We ran r2SCAN+rVV10 on the band of the bend of SiH bonded to Ge (mixed with the bend of SiH bonded to three Si; one mode per cell) at the reacting site after the step SiH3* → SiH* + H2(g) (at two bonded surface atoms (Ge-SiH3 and Ge-H)) on Si(110) surface with all other sites capped by H (1.3 nm² per periodic cell) (remark: not checked against measurements; the product may have lower forms) and found that its I_IR per cell (E ⊥ surface) is 3.0 km/mol.
When the band of the O-H stretch of weakly hydrogen-bonded OH bonded to Hf and Si (one mode per cell) at the reacting site after the step Al-O-H* + HfCl4 → Al-O-HfCl3* + HCl (earlier: AlMe3 monomer binds at O-H and loses Me as CH4, then H2O replaces the grafted group's Me with OH, releasing CH4 (twice)) on α-cristobalite SiO2(101) with 4.9 single silanols per nm² (1.6 nm² cell) is calculated with rev-vdW-DF2 (remark: not checked against measurements; the product may have lower forms), the I_IR per cell (E ⊥ surface) is 1.0 km/mol.
We ran rev-vdW-DF2 on the band of the skeletal bend at N bonded to two C, Hf and Ru (one mode per cell) at the reacting site after the step Hf(NMe2)4 → Hf(NMe2)3* + NMe2* on ruthenium(0001) carrying a quarter monolayer of oxygen in hcp hollows, (2×2) (1.0 nm² per periodic cell) (remark: not checked against measurements; the product may have lower forms) and found that its I_IR per cell (E ⊥ surface) is 1.4 km/mol.
When the band of the torsion of OH bonded to Si (mixed with the bend of OH bonded to two Zn; bend of OH bonded to Ga and In; one mode per cell) at the reacting site after the step O-SiH3* + H2O → O-SiH2(OH)* + H2 (earlier: SiH3(NiPr2) binds at O-H and loses NiPr2 as HNiPr2) on amorphous InGaZnO₄ with 6.9 OH/nm² (1.2 nm² per periodic cell) is calculated with r2SCAN+rVV10 (remark: not checked against measurements; one small patch, and a learned potential made the glass; the product may have lower forms), the I_IR per cell (E ⊥ surface) is 24 km/mol.
We ran rev-vdW-DF2 on the band of the Si-N stretch of NH2 bonded to Si (the lower in wavenumber of 2 such; 2 modes per cell) at the reacting site after the step N-H* + SiMe3(NMe2) → N-SiMe3* + HNMe2 on amorphous Si₃N₄ with surface NH₂ (4.3 nm⁻²) and NH (4.3 nm⁻²) (1.2 nm² per periodic cell) (remark: not checked against measurements; one small patch, and a learned potential made the glass; the product may have lower forms) and found that its I_IR per cell (E ⊥ surface) is 3.0 km/mol.